baddeleyite-type hafnia, Si–Ta complex (SiHf–TaHf), charge -1, atom: Ta with 7 O at 1.98 to 2.25 Å, part of the defect by r2SCAN ΔSCF (remark: such values missed their lab check, which had only other elements; the frozen core may make Ta's shifts 10 to 20% too large) => core-level Ta 4f binding-energy shift (relative to Ta on Hf's site at charge +1) -1.57 eV, initial-state part of the Ta 4f shift (relative to Ta on Hf's site at charge +1) -0.91 eV, final-state (screening) part of the Ta 4f shift (relative to Ta on Hf's site at charge +1) -0.66 eV
polar orthorhombic (Pca21) Hf$_{0.5}$Zr$_{0.5}$O$_{2}$ with Al on 6.25% of the cation sites and H on 3.12% of the anion sites, stress-free, one quasi-random Hf15Zr15Al2O62H2 cell by r2SCAN+rVV10 (remark: not checked against measurements) => lattice constant a 5.253 Å, lattice constant b 5.013 Å, lattice constant c 5.037 Å